DFT results

baddeleyite (ZrO2), aluminum–hydrogen complex (Al_Zr–H_i), charge -1, spin 1/2, about C1 symmetry, nucleus: Zr with 7 O at 2.07 to 2.32 Å, 3.32 Å from the atom with the most spin | HSE06 (remark: hardly checked against measurements for such a metal; this charge is never the stable one; much of the isotropic part may be the PAW potential's error; the isotropic part is numerically unsure by about 3 MHz; the orbital term is left out, and may be large; the isotropic part lacks core polarization) | smallest-magnitude principal value of the ⁹¹Zr hyperfine tensor: 9.15 MHz | intermediate-magnitude principal value of the ⁹¹Zr hyperfine tensor: 14.4 MHz | A(⁹¹Zr) principal value (largest in magnitude): 17.3 MHz